According to PET-OMat-S (machine-learned potential), AlHf3Mn4 (R-3m) has an E_f of -0.21 eV atom⁻¹. At the LDA level, Cd3STe2 (P1) (remark: doubtful: it includes the strain energy of another functional's geometry) shows an E_f of -0.34 eV atom⁻¹. According to GGA-PBEsol, AlIn3S4 (Cc) has an E_f of -0.61 eV atom⁻¹. At the r²SCAN level, BiIn3Te4 (I4/mmm) shows an E_f of -0.32 eV atom⁻¹. At the PET-OMat-S (machine-learned potential) level, Co6HfTaTiSi6 (Fmm2) shows an E_f of -0.62 eV atom⁻¹. At the RPA@r²SCAN level, ordered PtIn0.2Al0.8 (P4/mmm) shows an E_f of -0.89 eV atom⁻¹. At the vdW-DF2 level, PS2Y3 (C2/m) (C2/m ordering) (remark: doubtful: it includes the strain energy of another functional's geometry) shows an E_f of -2.02 eV atom⁻¹. According to HSE, ScAl2Ga2N5 (C2) has an E_f of -1.15 eV atom⁻¹.